We ran PBEsol+U+V (U and V by linear response) on Cs<sub>2</sub>NiF<sub>5</sub> [P4/mmm, tetragonal] (element: Ni) and found that its maximum local magnetic moment (PBEsol+U+V) is 0.87 μ_B.